amorphous HfO2 with 6.7 OH per 100 Å² of surface, reaction O-H* + HfCp(NMe2)3 → O-Hf(C5H5)(NMe2)2* + HNMe2 (HfCp(NMe2)3 = (cyclopentadienyl)tris(dimethylamido)hafnium) at a full inhibitor layer of 1-hexyne (bound by BuCCH + OH* → C6H9* + H2O; 5.0 per nm²), less one molecule per cell,, in-plane cell area 1.19 nm², pressure of the gas 10 Pa
functional: transition-state theory on rev-vdW-DF2//r²SCAN+rVV10
remark: not checked against measurements; from a constrained structure, not a true saddle; one patch of a glass that a learned potential made; the final products' energy is unknown; with estimated vibrations
log10 of the net rate per site in s⁻¹, ignoring competing reactions (150 °C): -43.9
log10 of the net rate per site in s⁻¹, ignoring competing reactions (250 °C): -36.9
log10 of the net rate per site in s⁻¹, ignoring competing reactions (350 °C): -32.1

methylated amorphous SiO2 (a model of SiOCH), with 2.8 Si-CH3 and 1.4 OH per nm², carrying the product of O-H* + Ru(acac)2(CO)2 → O-Ru(acac)(CO)2* + Hacac, reaction Ru(acac)(CO)2* + H2 → RuH(CO)2* + Hacac, in-plane cell area 1.45 nm², pressure of the gas 10 Pa
functional: transition-state theory on HSE06-D3(BJ)//r²SCAN+rVV10
remark: not checked against measurements; one patch of a glass that a learned potential made; the slab may have a lower form
log10 of the net rate per site in s⁻¹, ignoring competing reactions (150 °C): -3.5
log10 of the net rate per site in s⁻¹, ignoring competing reactions (250 °C): -2.4
log10 of the net rate per site in s⁻¹, ignoring competing reactions (350 °C): -1.7
log10 of the net rate per site in s⁻¹, ignoring competing reactions (450 °C): -1.1